ordered Hf0.5Zr0.5O2 (space group Pc, #7), complex formed by Al substituting for Hf and Ga substituting for Hf, polar orthorhombic phase, Hf and Zr in alternate (001) planes, charge -1, spin 1/2, about C1 symmetry, nucleus: O with 1 Al at 2.04 Å, 1 Hf at 2.05 Å, 1 Zr at 2.18 Å and 1 O at 2.23 Å, 2.23 Å from the atom with the most spin / HSE06 hybrid DFT (remark: this charge is never the stable one) / isotropic ¹⁷O HFCC -66.3 MHz / anisotropic ¹⁷O hyperfine coupling constant b (A∥ = a + 2b) -40.6 MHz / C_Q(¹⁷O) -2.79 MHz / quadrupolar asymmetry parameter η_Q 0.43 / net unpaired spin inside the atomic Voronoi polyhedron 0.243 electrons / PAW-sphere s spin population of the atom 0.010 electrons
CH2CH2OH adsorbed on Ru(0001) precovered with 2.5 acac per nm², 1.59 nm² cell, acac: acetylacetonate / r2SCAN+rVV10//rev-vdW-DF2 (remark: the same calculation in rev-vdW-DF2 missed its lab check on clean surfaces) / formation energy relative to CH4(g), H2O(g) and H2(g) 1.80 eV
(101) face of α-cristobalite SiO2 carrying 4.9 NH2 per nm², etch step (*O)3Si(NH2) + HCl(g) → (*O)3SiCl + NH3(g) (HCl replacing NH2), cell area 1.63 nm² / RPBE//r2SCAN+rVV10 (remark: r2SCAN+rVV10 missed its lab check on barriers; a higher saddle may lie on the way; a lower path may exist; the saddle covers only a later part of the step; the saddle covers only part of the step; the surface is metastable, as it has a lower form) / activation energy of the reverse reaction starting from the adsorbed products 1.23 eV
bare β-Ga2O3(010), ordered monolayer of the thiol C8H18S (R-SH → RS* + H*, R = octyl, H* on a surface anion), 4.37 molecules per nm², 3 per cell / r2SCAN+rVV10 on rev-vdW-DF2 geometries (remark: not checked against measurements; the uncoated surface has a lower, rebuilt form) / ΔE_rxn per molecule (vs uncoated surface + gas, negative if favourable) -2.72 eV